Simulation summary

- regular Si-Si bond with added H and OH near the interface of SiO2 on Si(001), 0.2 angstroms inside the SiO2 (amorphous) from interface 2: r2SCAN (remark: one site in one model; a lower structure may be missing; its depth differs with its charge; not checked against measurements) passivation reaction energy (negative if exothermic) exchanging atoms with H2 molecules and O2 molecules (Fermi level at mid-gap of Si) -2.89 eV, passivation reaction energy (negative if exothermic) from H2O (Fermi level at mid-gap of Si) -0.41 eV